When a (110) film of Ra (about 11 Å thick, with Hf for the outermost Ra) is calculated with rev-vdW-DF2, the density of states within about 0.2 eV of the Fermi level is 2.143 states/eV per atom.

When Cd5 Mg2 O8 Zn1 in Cm, monoclinic is calculated with r2SCAN+rVV10, the hole mass (harmonic mean over directions) is 0.650 m_e.

When zinc-blende SiSn(110) surface (H-capped slab of thickness 12.7 Å) is calculated with PBEsol, the ionization energy is 4.5 eV.

We ran PBEsol on As1 Ge11 Si4 in Cm, monoclinic (closely spaced dopants) and found that its shortest distance between the two As atoms is 3.889 Å.

We ran HSE03 on Al2Ga2P3As in Amm2 and found that its calculated band gap is 1.9 eV.

We ran SevenNet-l3i5 (machine-learned potential) on a two-dimensional (2D) nanosheet of Cu1 O2 Sn1 in P4mm, tetragonal (layer count 1) (remark: doubtful: it includes the strain energy of another functional's geometry) and found that its energy of formation is -0.8 eV/atom.

We ran PBEsol on the (001) surface of Hg2P3Cl in C2/c (15.0 Å film) and found that its mean distance to the nearest neighbour is 2.382 Å, its distance between the film's outermost nuclei is 14.68 Å and its shortest distance between two atoms is 2.116 Å.

We ran r2SCAN on a film with its surfaces parallel to the (010) planes of titanium monosilicide (TiSi) (approximately 8 Å thick) and found that its work function is 3.6 eV.

When the point defect Sn_Bi (site 3 of 3) in Al1 Bi3 O6 in R3, rhombohedral (1/9 substitution) is calculated with PBE, the substitution energy is 0.3 eV.

When the (010) facet of copper diselenide (CuSe2) in Pnnm, orthorhombic (slab thickness = 15.3 Å) is calculated with PBEsol, the density of states within about 0.2 eV of the Fermi level is 0.525 states/eV per atom.

We ran r2SCAN on the neutral point defect V_Li in Cu3 Li1 in I4/mmm, tetragonal (32-atom supercell, Li-rich conditions) and found that its defect formation energy is 1.3 eV.

When violarite (FeNi2S4) in Fd-3m is calculated with AM05, the calculated band gap is 0.0 eV.

We ran PBE on the point defect In_Ti in cubic perovskite strontium titanate (1/8 substitution) and found that its substitution energy is 7.2 eV.

We ran PBE on CdHg3Se4 in P-43m and found that its bulk modulus is 43 GPa.

We ran MS2 on the neutral point defect v_O in tetragonal scheelite bismuth vanadate (simulation box of 24 atoms) and found that its net spin moment of the cell is 2 μB and its largest spin moment on one atom is 0.900 μB.

We ran HSE06@PBE on Ge1 N4 Si2(010) surface in P21/m, monoclinic (slab thickness = 7.4 Å) and found that its electron affinity is 4.4 eV.